Computed values

At the GGA-PBEsol level, Ba2HfO4 [I4/mmm] ((110) biaxial strain, ε = -1%) shows a perpendicular strain ε⊥ along the (110) normal of 0.742 %.
According to r²SCAN, WGe2 [I4/mmm] (-2.4% biaxial strain in the (110) plane) has a perpendicular strain ε⊥ along the (110) normal of 0.836 %.